Zn2PBr (P3m1) by SevenNet-l3i5+D3(BJ) (machine-learned potential) (remark: without LO-TO splitting) → highest optical phonon frequency at Γ 348 cm^-1
GeSb2Te4, two-dimensional crystal by WC → theoretical largest energy gap near the Fermi level 0.247 eV, theoretical energy separation between the highest filled and lowest empty states 0.247 eV
Bi3SbTe6 (Pm), two-dimensional crystal, 2-layer-thick film by LDA (remark: doubtful) → electron affinity 4.0 eV
Sb2SeSI2 (Pmc21) by PET-OMat-S+D3(BJ) (machine-learned potential) → atomic volume 30 Å^3/atom
ordered Ge0.4Si0.6 (C2/m), Sb_Ge defect (next to 4 Ge), on 1 of 12 sublattice sites by MACE-MPA-0 (machine-learned potential) → energy of substitution 0.6 eV
Ti3C2Ge (P63/mmc), Nb_Ti defect (6-fold site), on 1 of 24 sublattice sites by LDA (remark: doubtful: it includes the strain energy of another functional's geometry) → energy of substitution 0.5 eV
C11b Al2Fe, Ag_Fe defect, with 20% silver by PBEsol (remark: doubtful: the moment doesn't fit the electron count, so bands are partly filled on this k-mesh) → net magnetic moment of the simulation cell (spin only) 1.106 μ_B, largest local spin magnetic moment μ_spin 0.350 μ_B
TiO2 (Pnma), (010) surface, 3.7 Å film by MACE-MPA-0 (machine-learned potential) (remark: doubtful) → γ_surf 0.3 J/m2; vs experiment: TiO2 (rutile, P42/mnm): mean surface energy 2.2 J/m² (anhydrous surface)
Cu3ZrZn2 (P-3m1) by PBEsol → ρ_calc 8.117 g/cm³, nearest-neighbor distance averaged over all atoms 2.517 Å, a-axis length 4.157 Å, c-axis lattice parameter 5.640 Å, mean nearest-neighbour (NN) distance of zirconium for a coordination number of 8 2.794 Å, mean nearest-neighbour (NN) distance of zinc for a coordination number of 8 2.582 Å
Cd3Zn2Se4Te (Cm) by PBE → harmonic mean of the directional hole effective masses 0.163 mₑ, isotropic shear modulus μ (Hill approximation) 18.05 GPa, Hill-averaged Young's modulus 47.95 GPa, VRH Poisson's ratio 0.328, polycrystalline longitudinal sound velocity 3.638 km/s
HfZrGe2O8 (I-4), Si substituting for Ge (site 2 of 2), 1 in 4 by PBE (remark: doubtful) → energy of substitution -3.0 eV
InNa (Fd-3m), (001) surface, 9.3 Å thick layer by LDA → electron work function 3.2 eV
rock salt TiN by PBE → density of states N(E) averaged over approximately EF ± 0.2 eV 0.425 states/eV per atom, Fermi velocity averaged over the Fermi surface 7.003 10⁵ m/s
ordered Mg0.25Zn0.75SiN2 (P1) by MACE-MPA-0 (machine-learned potential) → bulk elastic modulus 185 GPa
InMnNi2 (Fm-3m), neutral v_Mn defect, 32 atoms per supercell, pure elements as reference by r2SCAN (remark: doubtful: it includes the strain energy of another functional's geometry) → E_form 1.8 eV
Pb2HfZrO6 (P4mm) by PBE (remark: doubtful: it includes the strain energy of another functional's geometry) → mixing energy relative to PbHfO3 and PbZrO3 in the P4mm structure 1.441 meV per atom
ordered In0.4Ga0.2Al0.4As (Cm), (010) surface, 6.3 Å thick layer by PBE → γ_surf 0.6 J/m2
TaP (P-6m2), W_Ta defect, on 1 of 18 sublattice sites by PBE → energy of substitution 0.9 eV
Al2Ga4In6As9N3 (P3m1) by PBEsol → heat of formation -0.1 eV per atom
ordered Cd0.25Mg0.75S0.75Te0.25 (P3m1), neutral v_S defect (next to 3 Cd and 1 Mg), 32-atom host supercell by r2SCAN → average outward relaxation of the first-neighbor shell around the defect -0.117 Å, max. displacement of host atoms 0.859 Å
Ga2NP (R3m), (11-20) surface, 3.5 Å thick layer by PBEsol → nearest-neighbor distance averaged over all atoms 1.959 Å, slab thickness between the outermost nuclei 2.660 Å, min. internuclear distance 1.844 Å
ordered Sr0.5Ca0.5TiO3 (I-42m) by rVV10 → theoretical bandgap energy 2.3 eV
Al2S3 (R-3c), (10-10) surface, 5.2 Å film by PBEsol → theoretical bandgap energy 2.9 eV; vs experiment: bulk Al2S3 (α, P61): band gap 4.1 eV (300 K)
Ag (Fm-3m) by PBE → Fermi velocity averaged over the Fermi surface 13.88 10⁵ m/s